Task: estimate the WC result for a neutral Cu_i center in monoclinic GeO6Si2 (C2) (54-atom cell, chemical potentials of the pure elements) (remark: doubtful: it includes the strain energy of another functional's geometry).
Answer: formation energy 3.51 eV

Task: estimate the r²SCAN+SOC result for Mo (Im-3m).
Answer: density of states within about 0.4 eV of the Fermi level 0.598 states/eV per atom

Task: estimate the revPBE result for a FeB-type titanium monoboride(001) slab (slab thickness = 9.1 Å).
Answer: theoretical band gap 0.00 eV
In experiments on bulk TiB (Pnma), the band gap is 0 eV (a metal, no gap).

Task: estimate the optB88-vdW result for a tetragonal CuHf2Pt(110) slab (P4/mmm) (slab thickness = 7.0 Å).
Answer: density of states within about 0.2 eV of the Fermi level 1.089 states/eV per atom

Q: What does GGA-PBE give for an orthorhombic MoTaW(100) slab (Fmm2) (slab thickness = 7.9 Å) (remark: doubtful: it includes the strain energy of another functional's geometry)?
A: The surface energy is 3.47 J/m2.

Q: What does r²SCAN give for a Sn_Sb center (next to 1 Cd and 3 In) in trigonal CdInSb2Sr (P3m1) (x_Sn = 16.7%)?
A: The lattice constant a is 4.916 Å, the lattice constant c is 7.605 Å, the mean distance from the doped site to its 4 nearest neighbours is 2.915 Å and the change in volume per atom is -0.713 %.

Q: What does GGA-PBE give for a WC-type zirconium monotelluride(11-20) slab (slab thickness = 7.6 Å)?
A: The ionization energy is 3.80 eV.

Task: estimate the GGA-PBEsol result for a trigonal CTaW(11-20) slab (P3m1) (slab thickness = 4.6 Å).
Answer: density of states within about 0.2 eV of the Fermi level 0.832 states/eV per atom

Q: What does GGA-PBEsol give for a CrB-type niobium monoboride(001) slab (slab thickness = 9.5 Å)?
A: The mean distance to the nearest neighbour is 2.064 Å, the distance between the film's outermost nuclei is 7.746 Å and the shortest distance between two atoms is 1.769 Å.

Task: estimate the PBEsol+U result for the (010) surface of CdZnSe2 (Pmc21) (21.6 Å film) (remark: doubtful: it includes the strain energy of another functional's geometry).
Answer: surface energy 0.35 J/m2

Task: estimate the GGA-PBEsol result for monoclinic CaLa7Sr6 (Pm).
Answer: formation energy 0.12 eV/atom

Task: estimate the LDA result for a cubic lithium antimonide(111) slab (Pm-3m) (slab thickness = 7.1 Å).
Answer: work function 4.04 eV

Q: What does r²SCAN give for a rhombohedral CaGeSi(11-20) slab (R3m) (slab thickness = 11.8 Å)?
A: The work function is 3.10 eV.

Q: What does GGA-PBEsol give for a bct indium(101) slab (slab thickness = 12.9 Å)?
A: The surface energy is 0.45 J/m2.
Measurements on In (I4/mmm) find a mean surface energy of 0.63 J/m² (generally measured just below melting point).

Q: What does LDA give for a two-dimensional (2D) nanosheet of 1T-hafnium disulphide (layer count 3)?
A: The ionization energy is 6.36 eV.

Task: estimate the PET-OMAD-S (machine-learned potential) result for a Ti_Ta center in rhombohedral N3TaW2 (R32) (+2% (0001) epitaxial strain, dopant fraction 1/4).
Answer: substitution energy -1.77 eV

Task: estimate the GGA-PBEsol result for a Pb_Ga center (site 2 of 2) in monoclinic GaIn2N3 (Cm) (x_Pb = 25%).
Answer: lattice constant a 12.77 Å, lattice constant b 3.470 Å, lattice constant c 8.210 Å, mean distance from the doped site to its 4 nearest neighbours 2.240 Å and change in volume per atom 4.467 %

Q: What does GGA-PBEsol give for a zinc-blende gallium(III) phosphide(110) slab (slab thickness = 7.8 Å) (remark: doubtful: it includes the strain energy of another functional's geometry)?
A: The surface energy is 0.87 J/m2.
In the lab, it shows a surface energy of 0.94 J/m² ((110) face, fracture energy, fracture experiments).

Q: What does MACE-MPA-0 (machine-learned potential) give for N substituting for C in Ti2C (I41/amd) (1 in 8)?
A: The substitution energy is -1.84 eV.

Q: What does GGA-PBE give for a neutral Li vacancy in Li (Im-3m) (54-atom cell)?
A: The mean outward shift of the defect site's first shell of neighbours is -0.193 Å and the largest shift of a host atom is 0.193 Å.

Task: estimate the PBE+D3(BJ) result for a two-dimensional (2D) nanosheet of orthorhombic AsBr2ClSb2 (Pmn21) (layer count 2) (remark: doubtful: the cells may differ in a second way, such as a distortion that only some of them made, so their differences needn't come from the stated change).
Answer: cleavage energy -0.41 J/m2

Task: estimate the LDA result for a two-dimensional (2D) nanosheet of BiS3Sb3Te3 (remark: doubtful).
Answer: electron affinity 4.99 eV

Task: estimate the GGA-PBE result for KTl2Bi (Fm-3m).
Answer: lattice constant a 8.176 Å, density 7.984 g/cm³, mean distance to the nearest neighbour 3.540 Å and shortest distance between two atoms 3.540 Å

Q: What does LDA give for the (010) surface of Ga2Al3P2As3 (Cm) (4.0 Å film)?
A: The ionization energy is 5.66 eV.